Simulation summary

- Si on C's site near the interface of SiO2 on 4H-SiC(11-20), 6.8 Å into the 4H-SiC from interface 1, at a site bonded to 4 Si: TASK (remark: one site in one model; the same calculation in HSE06 missed its lab check) transition level above valence band of 4H-SiC (+1/0) 0.04 eV